Calculated properties

Compound	Case	Method	Remark	Ionisation energy change ΔIE from the bare film (bulk band-edge reference, two-face average) [eV]
polar o-phase (Pca21) Hf₀.₅Zr₀.₅O₂ (011) film with 8 layers of metal ions and vacuum on both sides	polar axis c, Hf and Zr in alternate planes, with 1 × (O replaced by N on the positive face and H⁺ added on the negative face) per 37 Å² cell	one-shot HSE06 on r²SCAN+rVV10 orbitals and geometries	not checked against measurements; the bare film is only metastable; sensitive to the arrangement of H	0.00
a free-standing (011) film of 8 cation layers cut from polar orthorhombic (Pca21) HfO2	polar axis c, at +1.5% biaxial strain, with 1 × (OH⁻ added on the positive face and H⁺ added on the negative face) per 38 Å² cell	r²SCAN+rVV10	not checked against measurements; the bare film is only metastable; sensitive to the arrangement of H	0.48
a free-standing (101) film of 8 cation layers cut from polar orthorhombic (Pca21) ZrO2	polar axis c, with 1 HF taken up on each face per 37 Å² cell	r²SCAN+rVV10	not checked against measurements; the bare film is only metastable; it may have no barrier to the lower form; sensitive to the arrangement of H; only metastable	0.92